DFT results

- Ni3ZnC (Pm-3m), B substituting for C, 1 in 8: r2SCAN near-Fermi-level density of states (DOS, window half-width ≈ 0.4 eV) 0.662 states/eV per atom
- HfNbCr<sub>4</sub> (F-43m): r2SCAN+rVV10 near-Fermi-level density of states (DOS, window half-width ≈ 0.4 eV) 0.661 states/eV per atom
- TiNb<sub>2</sub>Ru<sub>6</sub>Al<sub>3</sub> (I4/mmm), neutral Ru antisite on the Nb site, 24 atoms/cell: PBEsol near-Fermi-level density of states (DOS, window half-width ≈ 0.4 eV) 0.523 states/eV per atom
- Ta2NbW4 (Cm), V substituting for Ta (8-fold site), 1 in 8: PBEsol near-Fermi-level density of states (DOS, window half-width ≈ 0.4 eV) 0.658 states/eV per atom